Computed values

stannite CuZn<sub>2</sub>GaSe<sub>4</sub>
functional: DFT-r2SCAN
lattice thermal conductivity along the a axis at 300 K from the Boltzmann transport equation with r2SCAN: 9.21 W m⁻¹ K⁻¹
b-axis κ<sub>l</sub> at T = 300 K obtained by solving the BTE with the r²SCAN functional: 9.21 W m⁻¹ K⁻¹
lattice thermal conductivity along the c axis at 300 K (BTE, r2SCAN): 10.00 W m⁻¹ K⁻¹
thermal-conductivity-weighted median phonon mean free path at 300 K from r2SCAN BTE calculations: 147.3 nm
isotopically pure average lattice thermal conductivity at 300 K (r2SCAN, BTE): 9.64 W m⁻¹ K⁻¹
fractional four-phonon contribution to the inverse lifetime of heat-carrying phonons at 300 K from Boltzmann transport theory at the r2SCAN level: 13.0 %

BaTm<sub>2</sub>O<sub>4</sub> (Cmcm, No. 63)
functional: DFT-r2SCAN
lattice thermal conductivity along the a axis at 300 K from the Boltzmann transport equation with r2SCAN: 10.32 W m⁻¹ K⁻¹
b-axis κ<sub>l</sub> at T = 300 K obtained by solving the BTE with the r²SCAN functional: 6.44 W m⁻¹ K⁻¹
lattice thermal conductivity along the c axis at 300 K (BTE, r2SCAN): 6.18 W m⁻¹ K⁻¹
thermal-conductivity-weighted median phonon mean free path at 300 K from r2SCAN BTE calculations: 27.9 nm
isotopically pure average lattice thermal conductivity at 300 K (r2SCAN, BTE): 7.66 W m⁻¹ K⁻¹
fractional four-phonon contribution to the inverse lifetime of heat-carrying phonons at 300 K from Boltzmann transport theory at the r2SCAN level: 6.5 %

CrTaO4 (I41md)
functional: DFT-r2SCAN
remark: without scattering by spins
lattice thermal conductivity along the a axis at 300 K from the Boltzmann transport equation with r2SCAN: 15.00 W m⁻¹ K⁻¹
b-axis κ<sub>l</sub> at T = 300 K obtained by solving the BTE with the r²SCAN functional: 15.00 W m⁻¹ K⁻¹
lattice thermal conductivity along the c axis at 300 K (BTE, r2SCAN): 16.34 W m⁻¹ K⁻¹
isotopically pure average lattice thermal conductivity at 300 K (r2SCAN, BTE): 15.48 W m⁻¹ K⁻¹
highest principal lattice thermal conductivity (LTC) at 300 K from an r2SCAN phonon BTE calculation: 16.34 W m⁻¹ K⁻¹

BiInTe (Pnma, No. 62)
functional: r2SCAN+rVV10
lattice thermal conductivity along the a axis at 300 K from the Boltzmann transport equation with r2SCAN: 1.86 W m⁻¹ K⁻¹
b-axis κ<sub>l</sub> at T = 300 K obtained by solving the BTE with the r²SCAN functional: 4.19 W m⁻¹ K⁻¹
lattice thermal conductivity along the c axis at 300 K (BTE, r2SCAN): 1.15 W m⁻¹ K⁻¹
thermal-conductivity-weighted median phonon mean free path at 300 K from r2SCAN BTE calculations: 49.2 nm
isotopically pure average lattice thermal conductivity at 300 K (r2SCAN, BTE): 2.41 W m⁻¹ K⁻¹
fractional four-phonon contribution to the inverse lifetime of heat-carrying phonons at 300 K from Boltzmann transport theory at the r2SCAN level: 11.0 %

BaVTeO<sub>6</sub> (P-31c, No. 163)
functional: DFT-r2SCAN
remark: without scattering by spins
lattice thermal conductivity along the a axis at 300 K from the Boltzmann transport equation with r2SCAN: 4.50 W m⁻¹ K⁻¹
b-axis κ<sub>l</sub> at T = 300 K obtained by solving the BTE with the r²SCAN functional: 4.50 W m⁻¹ K⁻¹
lattice thermal conductivity along the c axis at 300 K (BTE, r2SCAN): 2.61 W m⁻¹ K⁻¹
isotopically pure average lattice thermal conductivity at 300 K (r2SCAN, BTE): 3.89 W m⁻¹ K⁻¹
highest principal lattice thermal conductivity (LTC) at 300 K from an r2SCAN phonon BTE calculation: 4.50 W m⁻¹ K⁻¹

ScGaS3 (Cmc21)
functional: r2SCAN+rVV10
lattice thermal conductivity along the a axis at 300 K from the Boltzmann transport equation with r2SCAN: 13.38 W m⁻¹ K⁻¹
b-axis κ<sub>l</sub> at T = 300 K obtained by solving the BTE with the r²SCAN functional: 1.54 W m⁻¹ K⁻¹
lattice thermal conductivity along the c axis at 300 K (BTE, r2SCAN): 8.95 W m⁻¹ K⁻¹
thermal-conductivity-weighted median phonon mean free path at 300 K from r2SCAN BTE calculations: 105.8 nm
isotopically pure average lattice thermal conductivity at 300 K (r2SCAN, BTE): 8.01 W m⁻¹ K⁻¹
fractional four-phonon contribution to the inverse lifetime of heat-carrying phonons at 300 K from Boltzmann transport theory at the r2SCAN level: 6.6 %

Mg<sub>2</sub>GaPN<sub>4</sub> (Pmn2<sub>1</sub>, No. 31)
functional: DFT-r2SCAN
lattice thermal conductivity along the a axis at 300 K from the Boltzmann transport equation with r2SCAN: 46.76 W m⁻¹ K⁻¹
b-axis κ<sub>l</sub> at T = 300 K obtained by solving the BTE with the r²SCAN functional: 33.08 W m⁻¹ K⁻¹
lattice thermal conductivity along the c axis at 300 K (BTE, r2SCAN): 50.48 W m⁻¹ K⁻¹
thermal-conductivity-weighted median phonon mean free path at 300 K from r2SCAN BTE calculations: 218.2 nm
isotopically pure average lattice thermal conductivity at 300 K (r2SCAN, BTE): 44.86 W m⁻¹ K⁻¹
fractional four-phonon contribution to the inverse lifetime of heat-carrying phonons at 300 K from Boltzmann transport theory at the r2SCAN level: 1.9 %

Be<sub>2</sub>SnGeAs<sub>4</sub> (I-4, No. 82)
functional: DFT-r2SCAN
lattice thermal conductivity along the a axis at 300 K from the Boltzmann transport equation with r2SCAN: 31.72 W m⁻¹ K⁻¹
b-axis κ<sub>l</sub> at T = 300 K obtained by solving the BTE with the r²SCAN functional: 31.72 W m⁻¹ K⁻¹
lattice thermal conductivity along the c axis at 300 K (BTE, r2SCAN): 26.57 W m⁻¹ K⁻¹
thermal-conductivity-weighted median phonon mean free path at 300 K from r2SCAN BTE calculations: 290.0 nm
isotopically pure average lattice thermal conductivity at 300 K (r2SCAN, BTE): 31.63 W m⁻¹ K⁻¹
fractional four-phonon contribution to the inverse lifetime of heat-carrying phonons at 300 K from Boltzmann transport theory at the r2SCAN level: 6.4 %